Computed values

1. ThRhSn (P-62m), (11-21) surface, ending in 2 Rh over 2 Th and, on the other side, ending in RhSn over Th: r2SCAN meta-GGA average surface energy 1.20 J m⁻², isotropic part of the mean tensile surface stress 1.8 N/m
2. TmIr3B2 (P6/mmm), (0001) surface, ending in 3 Ir over TmB2 and, on the other side, ending in TmB2 over 3 Ir: r2SCAN meta-GGA average surface energy 2.43 J m⁻², isotropic part of the mean tensile surface stress 2.8 N/m
3. WMoFeB2 (Imm2), (011) surface, ending in MoB over WB and, on the other side, ending in Fe over WB: r2SCAN meta-GGA average surface energy 3.45 J m⁻², isotropic part of the mean tensile surface stress 2.7 N/m
4. La4Ni3O10 (Cmce), (110) surface, ending in O over Ni, half a plane of O and LaO and, on the other side, ending in half a plane of O over La, O, O, O, La, Ni, 2 O, LaO, Ni, LaO and 2 O: r2SCAN meta-GGA average surface energy 1.39 J m⁻², isotropic part of the mean tensile surface stress 1.5 N/m
5. Be₁₃Tm (111) (Fm-3c), 3 Be termination above Tm and, on the other side, 3 Be termination above Be: r2SCAN meta-GGA average surface energy 2.57 J m⁻², isotropic part of the mean tensile surface stress 1.7 N/m
6. Ag4MnGe2S7 (Cc), (110) surface, ending in S over Ag (out of AgS), AgS, Ag, GeS, MnS2, S, Ag, Ag and S and, on the other side, ending in S (out of AgS) over MnS: r2SCAN meta-GGA average surface energy 0.39 J m⁻², isotropic part of the mean tensile surface stress 0.0 N/m
7. Fe₂Si₂Tm (101) (I4/mmm), Tm termination above Fe and, on the other side, Fe termination above Si: r2SCAN meta-GGA average surface energy 2.04 J m⁻², isotropic part of the mean tensile surface stress -0.2 N/m
8. Ge₂Sb₂TaTi (101) (P4mm), half a plane of Sb termination above Ge and, on the other side, half a plane of Sb termination above Sb: r2SCAN meta-GGA average surface energy 1.39 J m⁻², isotropic part of the mean tensile surface stress 1.5 N/m
9. K4CdCl6 (R-3c), (01-12) surface, ending in half a plane of K over Cl: r2SCAN+rVV10 average surface energy 0.35 J m⁻², isotropic part of the mean tensile surface stress 0.2 N/m
10. Ba₅Ga₅Sn (10-10) (P-6m2), 2 Ba termination above 2 Ga and, on the other side, Ga termination above Ba₂Sn: r2SCAN meta-GGA average surface energy 0.66 J m⁻², isotropic part of the mean tensile surface stress 0.2 N/m
11. Bi₂TiZr₃ (011) (Immm), half a plane of Bi termination above Ti and, on the other side, half a plane of Bi termination above Zr: r2SCAN meta-GGA average surface energy 1.41 J m⁻², isotropic part of the mean tensile surface stress 1.9 N/m
12. Zn2In2O5 (R3m), (01-114) surface, ending in O over In, O and ZnO and, on the other side, ending in ZnO over InO, ZnO and O: r2SCAN meta-GGA average surface energy 0.98 J m⁻², isotropic part of the mean tensile surface stress 1.9 N/m
13. CoIrMn₂Si₂Ti₂ (001) (P-4m2), MnIr termination above TiSi and, on the other side, TiSi termination above MnCo: r2SCAN meta-GGA average surface energy 3.17 J m⁻², isotropic part of the mean tensile surface stress 4.5 N/m
14. SrPd2Bi2 (P4/nmm), (001) surface, ending in half a plane of Sr over Bi and, on the other side, ending in half a plane of Sr over Pd: r2SCAN+rVV10 average surface energy 1.04 J m⁻², isotropic part of the mean tensile surface stress 0.0 N/m
15. BZT (Ba₃O₉Ta₂Zn), (10-10) slab, half a plane of BaZnO termination above 2 O: r2SCAN meta-GGA average surface energy 1.09 J m⁻², filled surface-state level above E_v 0.20 eV, isotropic part of the mean tensile surface stress 0.1 N/m
16. La3TiSb5 (P63/mcm), (10-11) surface, ending in TiSb2 over La and, on the other side, ending in La over Sb: r2SCAN+rVV10 average surface energy 1.02 J m⁻², isotropic part of the mean tensile surface stress 1.4 N/m
17. PdPtZn (Pm), (100) surface, ending in Pd over Zn and Pd and, on the other side, ending in Zn over Pt: r2SCAN meta-GGA average surface energy 1.55 J m⁻², isotropic part of the mean tensile surface stress 1.5 N/m
18. H₇Mg₂Sm (101) (P4₁2₁2), H (out of Mg₂H₃) termination above MgH (out of Mg₂H₃), Mg, half a plane of H and H and, on the other side, half a plane of H termination above MgH₂ (out of Mg₂H₃), Mg₂H₂ (out of Mg₂H₃) and Mg: r2SCAN meta-GGA average surface energy 0.72 J m⁻², filled surface-state level above E_v 0.26 eV, isotropic part of the mean tensile surface stress 0.0 N/m
19. Ag₂S₂SeTe (11-1) (Cc), 0.5 Ag (out of AgSe) termination above S and, on the other side, Ag₀.₅Se (out of AgSe) termination above Ag: r2SCAN+rVV10 average surface energy 0.42 J m⁻², isotropic part of the mean tensile surface stress 0.0 N/m
20. Cu2Ga2Te3Se (C2), (001) surface, ending in Cu over Te and, on the other side, ending in Te over Ga: r2SCAN+rVV10 average surface energy 0.58 J m⁻², isotropic part of the mean tensile surface stress 0.3 N/m
21. Ca₃O₆Te (001) (P2₁/c), O termination above O and CaTe and, on the other side, O termination above Ca: r2SCAN meta-GGA average surface energy 1.28 J m⁻², filled surface-state level above E_v 0.71 eV, depth of empty surface states below the conduction band minimum 1.34 eV, isotropic part of the mean tensile surface stress 0.4 N/m
22. Pt₂Sn₃ (10-11) (P6₃/mmc), 2 Sn termination above Pt and, on the other side, Sn termination above Sn: r2SCAN meta-GGA average surface energy 0.99 J m⁻², isotropic part of the mean tensile surface stress 0.5 N/m
23. Cr7Al45 (C2/m), (100) surface, ending in 2 Al over Al and Al and, on the other side, ending in 2 Al over 2 Al and 2 Al: r2SCAN meta-GGA average surface energy 1.31 J m⁻², isotropic part of the mean tensile surface stress 1.5 N/m
24. type-I clathrate Ba₄Si₂₃ (110), BaSi₂ (out of BaSi₄) termination above 2 Si and, on the other side, 2 Si (out of BaSi₄) termination above 2 Si: r2SCAN meta-GGA average surface energy 0.51 J m⁻², isotropic part of the mean tensile surface stress 0.9 N/m
25. CNZr₆ (0001) (P-31c), N termination above 3 Zr and, on the other side, 3 Zr termination above C: r2SCAN meta-GGA average surface energy 2.03 J m⁻², isotropic part of the mean tensile surface stress 1.1 N/m
26. Ag₂Al₂S₃Se (110) (C2), Ag termination above S and Ag and, on the other side, S termination above Al: r2SCAN meta-GGA average surface energy 0.53 J m⁻², filled surface-state level above E_v 0.30 eV, isotropic part of the mean tensile surface stress -0.2 N/m
27. InNdNi₂ (100) (Pmma), NdNiIn termination above Ni and, on the other side, Ni termination above NdNiIn: r2SCAN meta-GGA average surface energy 1.39 J m⁻², isotropic part of the mean tensile surface stress 1.0 N/m
28. Ag₂AlGaS₄ (101) (I-4), S termination above Ga and, on the other side, Ag termination above S, Ag, S and Al: r2SCAN meta-GGA average surface energy 0.47 J m⁻², filled surface-state level above E_v 0.13 eV, isotropic part of the mean tensile surface stress -0.1 N/m
29. Al₄O₁₅Sc₂Sr₆ (201) (C2), O (out of SrAlO) termination above SrO, SrAl (out of SrAlO) and O and, on the other side, O (out of SrAlO) termination above SrAl (out of SrAlO) and O: r2SCAN meta-GGA average surface energy 1.49 J m⁻², filled surface-state level above E_v 1.80 eV, depth of empty surface states below the conduction band minimum 0.78 eV, isotropic part of the mean tensile surface stress -0.2 N/m
30. C₅N₃Zr₈ (0001) (R-3m), CN (out of CN₃) termination above 4 Zr and, on the other side, 2 N (out of CN₃) termination above 4 Zr: r2SCAN meta-GGA average surface energy 3.18 J m⁻², isotropic part of the mean tensile surface stress -1.8 N/m
31. InRu₄Zr₃ (01-12) (R-3m), half a plane of Ru termination above 2 Zr, 2 Ru and ZrIn and, on the other side, half a plane of Ru termination above ZrIn, 2 Ru and 2 Zr: r2SCAN meta-GGA average surface energy 2.47 J m⁻², isotropic part of the mean tensile surface stress 2.6 N/m
32. Fe₂La₃O₁₀ (001) (C2/m), 2 O termination above Fe and, on the other side, O termination above O and 2 La: r2SCAN meta-GGA average surface energy 0.83 J m⁻², isotropic part of the mean tensile surface stress 1.1 N/m